Simulation summary

- RuCuAl in F-43m, Mo substituting for Ru, 12.5% Mo: r²SCAN unit cell dimension a 5.642 Å, average bond length at the dopant site (4 nearest neighbors) 2.398 Å, relative variation of the volume per atom 0.748 %
- lutetium oxyselenide (11-20) in P63/mmc, hexagonal, slab thickness = 7.4 Å: r²SCAN E_vac − E_CBM 2.6 eV